Simulation summary

Compound & Space group & System & Theory & Energy relative to the unstrained cell [meV/atom] & Uniaxial stress, positive in tension [GPa] \\
\hline
TiNbGeSi$_3$ & C2 & uniaxial strain ε = +0.5% along [100] & SevenNet-0 (machine-learned potential) & 0.166 & 0.700 \\
Ir2Pd & I4/mmm & -3% uniaxial strain along [001] & PET-OMAD-S (machine-learned potential) & 12.47 & -9.363 \\